With HSE06, we obtain for a F$_{O}$-C$_{O}$ pair in m-hafnia (charge +2, spin 1/2, on the O site with 3 Hf at a mean 2.08 Å and the O site with 3 Hf at a mean 2.08 Å, about C1 symmetry, nucleus: Hf with 5 O at 2.09 to 2.16 Å, 1 C at 2.20 Å and 1 F at 2.25 Å, 2.2 Å from the atom with the most spin) (remark: the isotropic part lacks core polarization) a ¹⁷⁷Hf Fermi contact hyperfine interaction of 1.99 MHz and a dipolar ¹⁷⁷Hf hyperfine coupling constant T (A∥ = a$_{iso}$ + 2T) of 4.17 MHz.